Calculated properties

- Ni3Ir (Pnma): r2SCAN largest atomic moment 0.91 μB, magnetisation 0.67 T, size of the spin polarisation at Fermi level 53 %, lead of parallel spins over the best other order 43 meV per magnetic atom